DFT results

Task: estimate the WC result for the Nb_{Ti} defect (15-fold site) in hexagonal pentatitanium trisilicide (10% Nb).
Answer: DOS near EF (about ±0.4 eV) 0.778 states/eV per atom

Task: estimate the AM05 result for HfZrN2 in P-6m2.
Answer: DOS near EF (about ±0.4 eV) 0.257 states/eV per atom

Task: estimate the BEEF-vdW result for YRh4Ga2Al in R-3m.
Answer: DOS near EF (about ±0.4 eV) 0.296 states/eV per atom

Q: What does HISS give for Pt substituting for Au (site 4 of 4) in CaAu4Al8Si in P4mm (1 in 8)?
A: The DOS near EF (about ±0.4 eV) is 0.232 states/eV per atom.

Task: estimate the optB88-vdW result for the Br_{S} defect in Sc3Te2S2 in P-1 (1 in 10).
Answer: DOS near EF (about ±0.4 eV) 0.396 states/eV per atom

Task: estimate the LDA result for Heusler LiIrGa2.
Answer: DOS near EF (about ±0.4 eV) 0.411 states/eV per atom

Q: What does HSE06 give for Hf4NbMoC2N4 in P1?
A: The DOS near EF (about ±0.4 eV) is 0.285 states/eV per atom and the ΔH_mix relative to Hf4NbMoN6 (Amm2) and Hf4NbMoC6 (Amm2) is -6.588 meV per atom.

Task: estimate the r²SCAN+SOC result for the Zn_{Pd} defect in Sc4RhPd2In in R-3m (1 in 8).
Answer: DOS near EF (about ±0.4 eV) 0.591 states/eV per atom

Task: estimate the r²SCAN-L result for the La_{Ca} defect (next to 4 Au and 3 Pt) in Ca2PtAu in Amm2 (1 in 12).
Answer: DOS near EF (about ±0.4 eV) 0.412 states/eV per atom

Task: estimate the HSE06 result for the neutral V_{Nb} defect (site 2 of 5) in TiNb12Al3 in Pmmm (32-atom cell).
Answer: DOS near EF (about ±0.4 eV) 0.790 states/eV per atom

Task: estimate the mTASK result for the neutral Ta_{Mo} defect in VMo2TaS8 in Imm2 (24-atom cell).
Answer: DOS near EF (about ±0.4 eV) 0.154 states/eV per atom, spin polarization around the Fermi energy 8.12 %, net spin magnetic moment per cell 4.025 μB and maximum local spin moment 1.693 μB

Q: What does PBEsol give for a neutral O interstitial in Ag6GaAl in P4/mmm (32-atom cell)?
A: The DOS near EF (about ±0.4 eV) is 0.277 states/eV per atom.

Q: What does r²SCAN+D3(BJ) give for the Pb_{V} defect in 1T-vanadium diselenide (25% Pb)?
A: The DOS near EF (about ±0.4 eV) is 0.554 states/eV per atom, the spin polarization around the Fermi energy is 39.60 %, the net spin magnetic moment per cell is 3.796 μB and the maximum local spin moment is 1.593 μB.

Q: What does r2SCAN give for Ba2Au3Cu in Fmmm?
A: The DOS near EF (about ±0.4 eV) is 0.392 states/eV per atom.

Q: What does OFR2 give for TaTe2 (tantalum ditelluride) in Cm?
A: The DOS near EF (about ±0.4 eV) is 0.620 states/eV per atom.

Task: estimate the HSE06 result for the Zr_{Sc} defect in Sc2TiB6 in P-31m (1 in 12).
Answer: DOS near EF (about ±0.4 eV) 0.208 states/eV per atom

Q: What does MGGAC give for Sr8AsP5 in I-4?
A: The DOS near EF (about ±0.4 eV) is 0.866 states/eV per atom.

Task: estimate the r2SCAN result for the neutral Si_{Ni} defect in B31 nickel monosilicide (32-atom cell).
Answer: DOS near EF (about ±0.4 eV) 0.319 states/eV per atom

Q: What does HISS give for the Hf_{Ti} defect in Ti2InS in R-3m (1 in 14)?
A: The DOS near EF (about ±0.4 eV) is 0.551 states/eV per atom.

Task: estimate the r²SCAN+SOC result for Hf substituting for Ti (14-fold site) in Ti4Ru5Al in P4/mmm (5% Hf).
Answer: DOS near EF (about ±0.4 eV) 0.260 states/eV per atom

Task: estimate the r2SCAN result for Nb substituting for Hf in HfTiInAl in P4mm (1 in 8).
Answer: DOS near EF (about ±0.4 eV) 0.674 states/eV per atom

Q: What does r²SCAN+rVV10 give for Mg6Pt5Au in P2/m?
A: The DOS near EF (about ±0.4 eV) is 0.228 states/eV per atom.

Q: What does r²SCAN+SOC give for the neutral V_{Pd} defect (site 2 of 4) in Sr2Pd3AsP2 in Immm (32-atom cell)?
A: The DOS near EF (about ±0.4 eV) is 0.328 states/eV per atom.

Task: estimate the vdW-DF3-opt2 result for the Zn_{Ga} defect in NaCl-type gallium telluride (1 in 27) (remark: doubtful).
Answer: DOS near EF (about ±0.4 eV) 0.443 states/eV per atom

Q: What does HSE06 give for a neutral In-on-S antisite (site 2 of 2) in Sc6InS4 in P21/m (44-atom cell)?
A: The DOS near EF (about ±0.4 eV) is 0.413 states/eV per atom.

Task: estimate the r²SCAN+SOC result for the neutral V_{Mo} defect in W5Mo3 in R32 (32-atom cell).
Answer: DOS near EF (about ±0.4 eV) 0.506 states/eV per atom

Task: estimate the mBEEF result for HfNb2Mo in F-43m.
Answer: DOS near EF (about ±0.4 eV) 1.370 states/eV per atom

Task: estimate the r2SCAN result for the Al_{Cu} defect (site 2 of 2) in Cu3SbS4 in Pmn2_1 (1 in 12).
Answer: DOS near EF (about ±0.4 eV) 0.335 states/eV per atom

Q: What does r2SCAN give for Sr2Au3Al4Sb in P-4m2?
A: The DOS near EF (about ±0.4 eV) is 0.401 states/eV per atom.

Task: estimate the PBEsol result for La2FeZnO6 in R-3.
Answer: DOS near EF (about ±0.4 eV) 0.381 states/eV per atom, spin polarization around the Fermi energy -97.19 % and maximum local spin moment 1.639 μB

Task: estimate the PBEsol result for a neutral Cu vacancy in IrCuZn6 in Pmm2 (32-atom cell).
Answer: DOS near EF (about ±0.4 eV) 0.311 states/eV per atom

Task: estimate the r2SCAN result for the neutral V_{Be} defect (site 2 of 2) in Be2Ru in P6_3/mmc (36-atom cell).
Answer: DOS near EF (about ±0.4 eV) 0.607 states/eV per atom